Computed values

At the r²SCAN level, Al at the Hf position adjacent to a Cu interstitial defect in baddeleyite-type HfO₂ (charge -2, atom: O with 1 Al at 1.87 Å, 1 Cu at 2.01 Å and 2 Hf at 2.13 to 2.16 Å, 1.9 Å from the defect) shows a ground-state partial charge on oxygen from Bader analysis of -1.39 e and a Δq_Bader(O) relative to the pristine bulk of -0.09 e. At the HSE06-D3(BJ)//r²SCAN+rVV10 level, the reaction O-H* + O-Mg(EtCp)* → (O)2Mg* + EtCpH (later ligand exchange; following O-H* + Mg(EtCp)2 → O-Mg(EtCp)* + EtCpH; the grafted Mg is bonded to one O and one OH of the surface) on amorphous SiO₂ with a surface OH density of 4.1 nm⁻² (cell area 1.45 nm²) (remark: not checked against measurements; one patch of a glass that a learned potential made) shows a reaction energy ΔE with the products at infinite separation of 2.24 eV, a best-site reaction energy to the separated products of 1.80 eV, a reaction energy to the bound products, pre-desorption of 0.15 eV and a ΔE for desorption of the volatile product of 2.09 eV.